According to DFT (PBEsol), tetragonal AgAuTi<sub>4</sub> (No. 123) has a N(E) within ~0.2 eV of E<sub>F</sub> of 0.598 states/eV per atom, an arithmetic mean of the Voigt and Reuss shear moduli of 51.37 GPa, a Hill-averaged Young's modulus of 136.9 GPa, a single-crystal elastic constant C11 of 219.3 GPa, a single-crystal elastic constant C12 of 55.35 GPa and a single-crystal elastic constant C13 of 128.9 GPa. According to DFT-LDA, Rb4HClBr2 (P2/m) (-3% uniaxial strain along [001]) has a lowest ω<sub>opt</sub>(Γ) (< 0 if imaginary) of 28.61 cm⁻¹. According to DFT (r2SCAN), triclinic Cd<sub>2</sub>Zn<sub>3</sub>BeS<sub>4</sub>Se<sub>2</sub> (No. 1) has a calculated band gap of 2.3 eV. According to sX-LDA, orthorhombic GeSn (No. 51) (in the SiSn lattice) has a calculated band gap of 0.0 eV.